Simulation summary

At the r2SCAN meta-GGA level, Mg3Ni3Al2 (R-3m) shows a volumetric mass density of 4.30 g/cc, a formation energy with respect to competing phases of 111 meV per atom, an atomisation energy per atom of 3.58 eV/atom and a N(EF) of 0.57 per eV per atom.
At the r2SCAN+rVV10 level, Hf₉Co₆Sb₁₀ (P4̄) shows a volumetric mass density of 10.08 g/cc, a formation energy with respect to competing phases of 99 meV per atom and an atomisation energy per atom of 5.30 eV/atom.
According to r2SCAN+rVV10, CsAg4I5 (P213) has a volumetric mass density of 5.46 g/cc, a formation energy with respect to competing phases of 6 meV per atom and an atomisation energy per atom of 2.65 eV/atom.
At the r2SCAN meta-GGA level, Sc4TaC3SBr (R3m) shows a volumetric mass density of 5.71 g/cc, a formation energy with respect to competing phases of 23 meV per atom, an atomisation energy per atom of 6.37 eV/atom and a N(EF) of 0.31 per eV per atom.
According to r2SCAN+rVV10, Cs₂TlInBr₆ (P2₁/c) has a volumetric mass density of 4.68 g/cc, a formation energy with respect to competing phases of 22 meV per atom and an atomisation energy per atom of 2.98 eV/atom.
According to DFT (PBEsol), Ca₁₅PbHfO₃(SeO₃)₁₅ (P1) has a volumetric mass density of 4.38 g/cc and a formation energy with respect to competing phases of 37 meV per atom.
According to r2SCAN+rVV10, RbNaSr2Ru6As6 (P4mm) has a volumetric mass density of 6.67 g/cc, a formation energy with respect to competing phases of 14 meV per atom, an atomisation energy per atom of 4.66 eV/atom and a N(EF) of 0.34 per eV per atom.
Experimentally, Ca2SiO4 (Pnma) has a density of 2.94 g/cm³ (γ, olivine type). At the r2SCAN meta-GGA level, gamma-Ca2SiO4 (Pnma) shows a volumetric mass density of 2.98 g/cc, a formation energy with respect to competing phases of -24 meV per atom and an atomisation energy per atom of 6.20 eV/atom.